Calculated properties

Formula, Space group, System, Theory, Electronic DOS in a window of about ±0.4 eV centered on the Fermi energy [states/eV per atom]
ScTiNi, P-62m, "Hf substituting for Ti, 1 in 9", r2SCAN, 0.757
B2 PdIn, -, "Mo-for-Pd substitution, 1 in 16", PBEsol, 0.364